At the r2SCAN meta-GGA level, Ba2Ni3N2 (Aea2) shows a nearest-neighbour bond length d(Ni–N) of 1.77 Å and a nearest-neighbour bond length d(Ba–N) of 2.83 Å.

According to r2SCAN meta-GGA, Sc$_{4}$C$_{2}$Se (Cmcm) has a ρλ along the worst axis of 57.1 ×10⁻¹⁶ Ω m².